{"formula": "Li2TiTeO6", "sg": "R3", "xc": "PBEsol", "formation energy from the elements [eV/atom]": -2.06}
{"formula": "CdSn2As2", "sg": "R-3m", "xc": "PBEsol", "formation energy from the elements [eV/atom]": -0.07}
{"formula": "Mg3Hf2ZrIr3Al3", "sg": "Imm2", "xc": "LDA", "remark": "doubtful: it includes the strain energy of another functional's geometry", "formation energy from the elements [eV/atom]": -0.64}
{"formula": "HfTiAgCu", "sg": "P4mm", "xc": "r2SCAN", "formation energy from the elements [eV/atom]": -0.09}
{"formula": "MgCd3Te2SSe", "sg": "Pm", "xc": "LDA", "formation energy from the elements [eV/atom]": -0.60}
{"formula": "Cd4SSeTe2", "sg": "Pmm2", "xc": "vdW-DF-C09", "formation energy from the elements [eV/atom]": -0.41}
{"formula": "As3SbSe2Te4", "sg": "R3m", "xc": "r²SCAN+rVV10", "remark": "doubtful: it includes the strain energy of another functional's geometry", "formation energy from the elements [eV/atom]": -0.03}
{"formula": "VPtGa", "sg": "P-62m", "xc": "LAK", "remark": "doubtful: it includes the strain energy of another functional's geometry", "formation energy from the elements [eV/atom]": -0.49}
{"formula": "PtPdAg4", "sg": "Pmmm", "xc": "SevenNet-0 (machine-learned potential)", "formation energy from the elements [eV/atom]": -0.03}
{"formula": "SrCa2PbTeSe3", "sg": "Pm", "xc": "AM05", "formation energy from the elements [eV/atom]": -1.52}
{"formula": "Li2PbSnCl6", "sg": "R3", "xc": "LDA", "formation energy from the elements [eV/atom]": -1.54}
{"formula": "Ga2BiSbO8", "sg": "Cmmm", "xc": "PBEsol", "formation energy from the elements [eV/atom]": -1.46}
{"formula": "HfRuIr6", "sg": "P4/mmm", "xc": "AM05", "formation energy from the elements [eV/atom]": -0.36}
{"formula": "As2OSeS", "sg": "P1", "xc": "r2SCAN", "formation energy from the elements [eV/atom]": -0.49}
{"formula": "K2NaP", "sg": "F-43m", "xc": "LDA", "formation energy from the elements [eV/atom]": -0.30}
{"formula": "K2SnH6", "sg": "Fm-3m", "xc": "HSE06", "formation energy from the elements [eV/atom]": 0.00}